Relaxed structures from a DFT study of MeCpH adsorbed on Rh(100)

They can include metastable forms and reference structures, such as a clean host or a free molecule. Learned potentials proposed many of the starting structures, and made any amorphous part.

A slab (C6H8Rh80), relaxed in rev-vdW-DF2 with the first 48 atoms held:
94
Lattice="10.7803 0 0 0 10.7803 0 0 0 25" pbc="T T F"
Rh 0 0 6
Rh 2.695 0 6
Rh 5.39 0 6
Rh 8.085 0 6
Rh 0 2.695 6
Rh 2.695 2.695 6
Rh 5.39 2.695 6
Rh 8.085 2.695 6
Rh 0 5.39 6
Rh 2.695 5.39 6
Rh 5.39 5.39 6
Rh 8.085 5.39 6
Rh 0 8.085 6
Rh 2.695 8.085 6
Rh 5.39 8.085 6
Rh 8.085 8.085 6
Rh 1.347 1.347 7.906
Rh 4.043 1.347 7.906
Rh 6.738 1.347 7.906
Rh 9.433 1.347 7.906
Rh 1.347 4.043 7.906
Rh 4.043 4.043 7.906
Rh 6.738 4.043 7.906
Rh 9.433 4.043 7.906
Rh 1.347 6.738 7.906
Rh 4.043 6.738 7.906
Rh 6.738 6.738 7.906
Rh 9.433 6.738 7.906
Rh 1.347 9.433 7.906
Rh 4.043 9.433 7.906
Rh 6.738 9.433 7.906
Rh 9.433 9.433 7.906
Rh 0 0 9.811
Rh 2.695 0 9.811
Rh 5.39 0 9.811
Rh 8.085 0 9.811
Rh 0 2.695 9.811
Rh 2.695 2.695 9.811
Rh 5.39 2.695 9.811
Rh 8.085 2.695 9.811
Rh 0 5.39 9.811
Rh 2.695 5.39 9.811
Rh 5.39 5.39 9.811
Rh 8.085 5.39 9.811
Rh 0 8.085 9.811
Rh 2.695 8.085 9.811
Rh 5.39 8.085 9.811
Rh 8.085 8.085 9.811
Rh 1.347 1.346 11.732
Rh 4.044 1.348 11.732
Rh 6.738 1.35 11.73
Rh 9.432 1.349 11.726
Rh 1.346 4.041 11.739
Rh 4.046 4.036 11.733
Rh 6.737 4.045 11.739
Rh 9.428 4.041 11.73
Rh 4.04 6.739 11.727
Rh 6.739 6.737 11.741
Rh 9.435 6.737 11.735
Rh 1.348 9.432 11.741
Rh 4.045 9.44 11.733
Rh 6.737 9.432 11.739
Rh 9.429 9.435 11.729
Rh 1.352 6.737 11.755
Rh 2.691 0.014 13.558
Rh 5.401 0.011 13.551
Rh 8.085 -0.001 13.555
Rh 10.774 0 13.553
Rh 2.691 2.689 13.551
Rh 5.395 2.687 13.555
Rh 8.083 2.697 13.556
Rh 10.778 2.694 13.555
Rh 2.708 5.375 13.602
Rh 5.363 5.411 13.605
Rh 8.093 5.389 13.556
Rh 10.766 5.384 13.555
Rh 2.707 8.104 13.614
Rh 5.363 8.076 13.602
Rh 8.094 8.088 13.556
Rh 10.767 8.092 13.555
C 4.66 6.048 15.541
C 4.631 7.529 15.549
C 3.265 5.572 15.638
C 3.22 7.968 15.69
H 1.378 6.734 15.917
H 3.502 10.111 15.953
H 3.105 4.583 16.085
H 5.464 5.526 16.083
H 5.417 8.077 16.095
C 2.449 6.74 16.179
C 2.935 9.271 16.397
H 1.864 9.523 16.37
H 2.502 6.723 17.294
H 3.237 9.198 17.46

A slab (C6H8Rh80), relaxed in rev-vdW-DF2 with the first 48 atoms held:
94
Lattice="10.7803 0 0 0 10.7803 0 0 0 25" pbc="T T F"
Rh 0 0 6
Rh 2.695 0 6
Rh 5.39 0 6
Rh 8.085 0 6
Rh 0 2.695 6
Rh 2.695 2.695 6
Rh 5.39 2.695 6
Rh 8.085 2.695 6
Rh 0 5.39 6
Rh 2.695 5.39 6
Rh 5.39 5.39 6
Rh 8.085 5.39 6
Rh 0 8.085 6
Rh 2.695 8.085 6
Rh 5.39 8.085 6
Rh 8.085 8.085 6
Rh 1.347 1.347 7.906
Rh 4.043 1.347 7.906
Rh 6.738 1.347 7.906
Rh 9.433 1.347 7.906
Rh 1.347 4.043 7.906
Rh 4.043 4.043 7.906
Rh 6.738 4.043 7.906
Rh 9.433 4.043 7.906
Rh 1.347 6.738 7.906
Rh 4.043 6.738 7.906
Rh 6.738 6.738 7.906
Rh 9.433 6.738 7.906
Rh 1.347 9.433 7.906
Rh 4.043 9.433 7.906
Rh 6.738 9.433 7.906
Rh 9.433 9.433 7.906
Rh 0 0 9.811
Rh 2.695 0 9.811
Rh 5.39 0 9.811
Rh 8.085 0 9.811
Rh 0 2.695 9.811
Rh 2.695 2.695 9.811
Rh 5.39 2.695 9.811
Rh 8.085 2.695 9.811
Rh 0 5.39 9.811
Rh 2.695 5.39 9.811
Rh 5.39 5.39 9.811
Rh 8.085 5.39 9.811
Rh 0 8.085 9.811
Rh 2.695 8.085 9.811
Rh 5.39 8.085 9.811
Rh 8.085 8.085 9.811
Rh 1.347 1.345 11.726
Rh 4.059 1.36 11.746
Rh 6.736 1.35 11.747
Rh 9.416 1.359 11.745
Rh 1.348 4.039 11.726
Rh 4.041 4.044 11.734
Rh 9.436 4.044 11.733
Rh 1.346 6.74 11.722
Rh 4.047 6.728 11.73
Rh 6.737 6.724 11.735
Rh 9.427 6.728 11.731
Rh 1.346 9.43 11.723
Rh 4.041 9.431 11.727
Rh 6.738 9.43 11.732
Rh 9.434 9.431 11.727
Rh 6.738 4.04 11.755
Rh 0.008 2.694 13.545
Rh 2.682 2.695 13.548
Rh 0.017 5.392 13.549
Rh 2.678 5.396 13.547
Rh 5.389 8.083 13.55
Rh 8.085 8.082 13.55
Rh 2.689 10.774 13.548
Rh 5.381 10.756 13.548
Rh 8.093 10.755 13.548
Rh 5.358 5.427 13.593
Rh 8.115 5.426 13.591
Rh 0 8.085 13.554
Rh 2.694 8.085 13.553
Rh 0.006 10.777 13.551
Rh 5.357 2.651 13.683
Rh 8.114 2.651 13.671
C 7.464 3.95 15.395
C 5.985 3.953 15.397
H 5.418 4.866 15.691
H 8.04 4.857 15.686
C 5.508 2.64 15.801
C 7.918 2.626 15.764
H 6.702 0.781 15.928
H 3.407 3.08 16.115
H 8.897 2.472 16.225
C 6.721 1.836 16.262
H 3.868 1.387 16.438
C 4.204 2.432 16.518
H 6.732 1.814 17.374
H 4.322 2.668 17.593

A slab (C6H8Rh80), relaxed in rev-vdW-DF2 with the first 48 atoms held:
94
Lattice="10.7803 0 0 0 10.7803 0 0 0 25" pbc="T T F"
Rh 0 0 6
Rh 2.695 0 6
Rh 5.39 0 6
Rh 8.085 0 6
Rh 0 2.695 6
Rh 2.695 2.695 6
Rh 5.39 2.695 6
Rh 8.085 2.695 6
Rh 0 5.39 6
Rh 2.695 5.39 6
Rh 5.39 5.39 6
Rh 8.085 5.39 6
Rh 0 8.085 6
Rh 2.695 8.085 6
Rh 5.39 8.085 6
Rh 8.085 8.085 6
Rh 1.347 1.347 7.906
Rh 4.043 1.347 7.906
Rh 6.738 1.347 7.906
Rh 9.433 1.347 7.906
Rh 1.347 4.043 7.906
Rh 4.043 4.043 7.906
Rh 6.738 4.043 7.906
Rh 9.433 4.043 7.906
Rh 1.347 6.738 7.906
Rh 4.043 6.738 7.906
Rh 6.738 6.738 7.906
Rh 9.433 6.738 7.906
Rh 1.347 9.433 7.906
Rh 4.043 9.433 7.906
Rh 6.738 9.433 7.906
Rh 9.433 9.433 7.906
Rh 0 0 9.811
Rh 2.695 0 9.811
Rh 5.39 0 9.811
Rh 8.085 0 9.811
Rh 0 2.695 9.811
Rh 2.695 2.695 9.811
Rh 5.39 2.695 9.811
Rh 8.085 2.695 9.811
Rh 0 5.39 9.811
Rh 2.695 5.39 9.811
Rh 5.39 5.39 9.811
Rh 8.085 5.39 9.811
Rh 0 8.085 9.811
Rh 2.695 8.085 9.811
Rh 5.39 8.085 9.811
Rh 8.085 8.085 9.811
Rh 1.347 1.348 11.736
Rh 4.038 1.343 11.746
Rh 6.728 1.338 11.742
Rh 9.431 1.348 11.73
Rh 1.344 4.04 11.726
Rh 4.041 4.042 11.728
Rh 6.738 4.04 11.73
Rh 9.432 4.041 11.725
Rh 1.352 6.742 11.73
Rh 4.049 6.744 11.741
Rh 6.736 6.739 11.738
Rh 9.431 6.733 11.725
Rh 1.353 9.438 11.738
Rh 4.047 9.435 11.738
Rh 6.737 9.429 11.746
Rh 9.434 9.433 11.728
Rh 8.113 0.002 13.546
Rh 5.391 2.72 13.546
Rh 2.691 5.37 13.544
Rh 10.76 8.082 13.544
Rh 0.002 -0.001 13.553
Rh 2.687 2.7 13.553
Rh 8.086 2.697 13.554
Rh 10.778 2.693 13.554
Rh 5.388 5.388 13.553
Rh 8.083 5.388 13.553
Rh 10.779 5.39 13.553
Rh 2.659 8.053 13.585
Rh 5.366 8.096 13.639
Rh 8.094 8.076 13.551
Rh 2.708 10.753 13.633
Rh 5.416 0.026 13.657
H 2.714 8.065 15.464
C 3.24 10.298 15.633
C 4.579 0.116 15.682
C 4.944 8.534 15.685
C 5.576 9.862 15.678
C 3.46 8.818 15.922
H 4.754 1.13 16.044
H 6.603 10.004 16.02
H 2.43 0.016 16.181
H 5.085 6.46 16.32
H 6.642 7.323 16.306
C 5.567 7.431 16.515
H 3.223 8.615 16.99
H 5.447 7.657 17.592

A slab (C6H8Rh80), relaxed in rev-vdW-DF2 with the first 48 atoms held:
94
Lattice="10.7803 0 0 0 10.7803 0 0 0 25" pbc="T T F"
Rh 0 0 6
Rh 2.695 0 6
Rh 5.39 0 6
Rh 8.085 0 6
Rh 0 2.695 6
Rh 2.695 2.695 6
Rh 5.39 2.695 6
Rh 8.085 2.695 6
Rh 0 5.39 6
Rh 2.695 5.39 6
Rh 5.39 5.39 6
Rh 8.085 5.39 6
Rh 0 8.085 6
Rh 2.695 8.085 6
Rh 5.39 8.085 6
Rh 8.085 8.085 6
Rh 1.347 1.347 7.906
Rh 4.043 1.347 7.906
Rh 6.738 1.347 7.906
Rh 9.433 1.347 7.906
Rh 1.347 4.043 7.906
Rh 4.043 4.043 7.906
Rh 6.738 4.043 7.906
Rh 9.433 4.043 7.906
Rh 1.347 6.738 7.906
Rh 4.043 6.738 7.906
Rh 6.738 6.738 7.906
Rh 9.433 6.738 7.906
Rh 1.347 9.433 7.906
Rh 4.043 9.433 7.906
Rh 6.738 9.433 7.906
Rh 9.433 9.433 7.906
Rh 0 0 9.811
Rh 2.695 0 9.811
Rh 5.39 0 9.811
Rh 8.085 0 9.811
Rh 0 2.695 9.811
Rh 2.695 2.695 9.811
Rh 5.39 2.695 9.811
Rh 8.085 2.695 9.811
Rh 0 5.39 9.811
Rh 2.695 5.39 9.811
Rh 5.39 5.39 9.811
Rh 8.085 5.39 9.811
Rh 0 8.085 9.811
Rh 2.695 8.085 9.811
Rh 5.39 8.085 9.811
Rh 8.085 8.085 9.811
Rh 4.041 1.349 11.726
Rh 9.433 1.345 11.735
Rh 1.349 1.353 11.73
Rh 6.736 1.352 11.729
Rh 1.345 4.043 11.739
Rh 4.041 4.042 11.73
Rh 6.739 4.044 11.739
Rh 9.433 4.042 11.741
Rh 1.354 6.734 11.732
Rh 4.043 6.737 11.732
Rh 6.73 6.735 11.733
Rh 9.431 6.74 11.727
Rh 1.349 9.435 11.739
Rh 4.044 9.433 11.732
Rh 6.739 9.433 11.741
Rh 9.433 9.429 11.755
Rh 0.006 0.014 13.555
Rh 2.696 0.003 13.555
Rh 5.39 0.006 13.553
Rh 8.079 0.013 13.555
Rh 0.001 2.688 13.556
Rh 2.694 2.697 13.556
Rh 5.391 2.696 13.555
Rh 8.083 2.687 13.556
Rh 2.703 5.385 13.555
Rh 5.379 5.38 13.551
Rh 8.095 5.418 13.603
Rh 10.76 5.417 13.605
Rh 0.016 8.073 13.601
Rh 2.701 8.089 13.55
Rh 5.376 8.089 13.557
Rh 8.066 8.074 13.615
C 10.125 6.123 15.541
C 8.645 6.152 15.55
C 10.601 7.518 15.638
C 8.205 7.562 15.691
H 9.438 9.405 15.916
H 6.064 7.274 15.964
H 10.648 5.319 16.083
H 8.097 5.366 16.096
H 0.811 7.679 16.084
C 9.433 8.334 16.178
C 6.903 7.848 16.4
H 6.646 8.917 16.366
H 9.451 8.282 17.294
H 6.983 7.555 17.466

A slab (C6H8Rh80), relaxed in rev-vdW-DF2 with the first 48 atoms held:
94
Lattice="10.7803 0 0 0 10.7803 0 0 0 25" pbc="T T F"
Rh 0 0 6
Rh 2.695 0 6
Rh 5.39 0 6
Rh 8.085 0 6
Rh 0 2.695 6
Rh 2.695 2.695 6
Rh 5.39 2.695 6
Rh 8.085 2.695 6
Rh 0 5.39 6
Rh 2.695 5.39 6
Rh 5.39 5.39 6
Rh 8.085 5.39 6
Rh 0 8.085 6
Rh 2.695 8.085 6
Rh 5.39 8.085 6
Rh 8.085 8.085 6
Rh 1.347 1.347 7.906
Rh 4.043 1.347 7.906
Rh 6.738 1.347 7.906
Rh 9.433 1.347 7.906
Rh 1.347 4.043 7.906
Rh 4.043 4.043 7.906
Rh 6.738 4.043 7.906
Rh 9.433 4.043 7.906
Rh 1.347 6.738 7.906
Rh 4.043 6.738 7.906
Rh 6.738 6.738 7.906
Rh 9.433 6.738 7.906
Rh 1.347 9.433 7.906
Rh 4.043 9.433 7.906
Rh 6.738 9.433 7.906
Rh 9.433 9.433 7.906
Rh 0 0 9.811
Rh 2.695 0 9.811
Rh 5.39 0 9.811
Rh 8.085 0 9.811
Rh 0 2.695 9.811
Rh 2.695 2.695 9.811
Rh 5.39 2.695 9.811
Rh 8.085 2.695 9.811
Rh 0 5.39 9.811
Rh 2.695 5.39 9.811
Rh 5.39 5.39 9.811
Rh 8.085 5.39 9.811
Rh 0 8.085 9.811
Rh 2.695 8.085 9.811
Rh 5.39 8.085 9.811
Rh 8.085 8.085 9.811
Rh 1.346 1.347 11.725
Rh 4.038 1.345 11.725
Rh 6.738 1.349 11.728
Rh 9.433 1.345 11.73
Rh 1.345 4.039 11.726
Rh 4.047 4.047 11.73
Rh 6.743 4.048 11.737
Rh 9.433 4.042 11.736
Rh 1.347 6.736 11.728
Rh 4.048 6.744 11.74
Rh 6.74 6.742 11.738
Rh 9.428 6.733 11.746
Rh 1.346 9.433 11.73
Rh 4.044 9.431 11.738
Rh 6.734 9.431 11.746
Rh 9.423 9.423 11.743
Rh 8.087 0.027 13.546
Rh 5.386 2.674 13.544
Rh 2.675 5.386 13.543
Rh 0.025 8.086 13.546
Rh 0.002 0 13.554
Rh 5.381 0.009 13.551
Rh 2.694 2.694 13.553
Rh 8.084 2.696 13.553
Rh 10.778 2.692 13.554
Rh 0.005 5.382 13.553
Rh 5.358 5.354 13.585
Rh 8.058 5.402 13.634
Rh 2.693 8.083 13.553
Rh 5.401 8.06 13.639
Rh 2.693 10.778 13.553
Rh 8.111 8.11 13.656
H 5.365 5.405 15.468
C 7.598 5.928 15.634
C 8.2 7.265 15.681
C 5.838 7.637 15.684
C 7.168 8.265 15.677
C 6.119 6.152 15.923
H 9.216 7.438 16.04
H 7.315 9.291 16.02
H 8.096 5.117 16.182
H 3.765 7.78 16.321
H 4.631 9.336 16.307
C 4.737 8.262 16.515
H 5.917 5.917 16.992
H 4.964 8.141 17.593
